DFT results

Within TASK, O-deficient site (V_O) with 2 H added, close to the a-SiO₂/a-InGaZnO₄ interface (0.3 Å into the amorphous SiO2 from interface 1) (remark: one site in one model; one charge is only metastable; the same calculation in HSE06 missed its lab check) is found to have an E(+2/+1) − EV, with EV of amorphous InGaZnO₄ of 5.03 eV, an E(+2/0) − EV, with EV of amorphous InGaZnO₄ of 2.49 eV and an E(+1/0) − EV, with EV of amorphous InGaZnO₄ of -0.05 eV.